Calculated properties

| crystal | symmetry | system | method | remark | mh* (harmonic average over directions) [m0] |
|---|---|---|---|---|---|
| LaYO3 | #164 | +3% (0001) biaxial strain, out-of-plane dimension fixed | PBEsol | doubtful | 1.070 |
| TiSiO4 | #22 | - | PBE | doubtful | 2.286 |